[hybrid DFT (HSE06)] Al₂Cu₂STe₃ (No. 5), using the Cu₂Ga₂Te₃S cell parameters: calculated E_gap = 2.09 eV
[SevenNet-l3i5 (machine-learned potential)] WNi3 (I4/mmm): elastic constant C44 = 121.2 GPa, Poisson's ratio (Voigt–Reuss–Hill average) = 0.365, isotropic aggregate V_P = 5.349 km s⁻¹, S-wave velocity of the polycrystalline material = 2.470 km s⁻¹, Θ_D (elastic) = 361.9 K
[DFT (PBEsol)] L10 NiFe (P4/mmm), -3% uniaxial strain along [100] (remark: doubtful): strain energy E_s = 9.902 meV per atom
[DFT (r2SCAN)] Al₂Cu₄HfZn (No. 123): volume = 13.8 Å^3/atom